Calculated properties

CaLaYO4 (Pnma) by DFT-HSE06 -> calculated minimum direct energy gap 4.59 eV
Ca10Ti9H4O26 (Pm) by DFT-r2SCAN -> calculated minimum direct energy gap 2.37 eV
Na15Mg4Al7Sn4O30 (C2) by DFT-HSE06 -> calculated minimum direct energy gap 5.59 eV, calculated band-gap energy (incl. SOC) 5.45 eV
PtSO4 (P42/m) by DFT-HSE06 -> calculated minimum direct energy gap 4.39 eV
MgTiN2 (Pnma) by DFT-HSE06 -> calculated minimum direct energy gap 1.65 eV
ZrTe3O8 (Ia-3) by HSEsol -> calculated minimum direct energy gap 5.14 eV, ρ_calc 5.61 g/cm3, energy above the lowest-energy combination of other phases -14 meV per atom
Bi2GaTiVO9 (Cm) by DFT-HSE06 -> calculated minimum direct energy gap 3.05 eV, calculated band-gap energy (incl. SOC) 2.71 eV
Zn11Fe4PtI32 (P1) by DFT-HSE06 -> calculated minimum direct energy gap 2.24 eV
Ba5Ta2O9(O2) (Cmcm) by DFT-HSE06 -> calculated minimum direct energy gap 4.52 eV, calculated band-gap energy (incl. SOC) 4.47 eV
Y2Tc2O7 (Fd-3m) by DFT-HSE06 -> calculated minimum direct energy gap 2.92 eV
Cr4GeS8 (I-4m2) by DFT-r2SCAN -> calculated minimum direct energy gap 0.52 eV
KNa5Ba3O6 (P2_1/m) by DFT-HSE06 -> calculated minimum direct energy gap 4.17 eV
Mg3TeSe2 (Cmcm) by DFT-HSE06 -> calculated minimum direct energy gap 2.66 eV, calculated band-gap energy (incl. SOC) 2.45 eV
monoclinic lanthanum tantalate by DFT-HSE06 -> calculated minimum direct energy gap 5.18 eV, calculated band-gap energy (incl. SOC) 5.02 eV
ZnGa2HfN4 (Pmn2_1) by DFT-HSE06 -> calculated minimum direct energy gap 3.89 eV, calculated band-gap energy (incl. SOC) 3.42 eV, ρ_calc 7.34 g/cm3, energy above the lowest-energy combination of other phases 73 meV per atom
La2PtO4 (I4/mmm) by DFT-HSE06 -> calculated minimum direct energy gap 2.29 eV
calcium fluoride (Pnma) by DFT-HSE06 -> calculated minimum direct energy gap 10.14 eV [experiment: CaF2 (fluorite, Fm-3m): smallest direct gap = 11.7 eV (single crystal, Γ15-Γ1 interband transition, above exciton peak, reflection spectra)]
CuNbWO6 (P-42_1m) by DFT-HSE06 -> calculated minimum direct energy gap 1.68 eV
bismuth oxide (I-43d) by DFT-HSE06 -> calculated minimum direct energy gap 3.93 eV [experiment: Bi2O3 (β, tetragonal, P-421c): band gap = 2.58 eV]
Sr2Ca7N6 (Cm) by DFT-HSE06 -> calculated minimum direct energy gap 2.30 eV
ScGa(BO3)2 (R-3) by DFT-HSE06 -> calculated minimum direct energy gap 6.68 eV, calculated band-gap energy (incl. SOC) 6.51 eV
Si2N2Te (Cmc2_1) by DFT-HSE06 -> calculated minimum direct energy gap 2.52 eV
Sr3SnSe2S2 (P3_1) by r2SCAN+rVV10 -> calculated minimum direct energy gap 1.22 eV
MgSi2B12 (Cm) by DFT-HSE06 -> calculated minimum direct energy gap 2.25 eV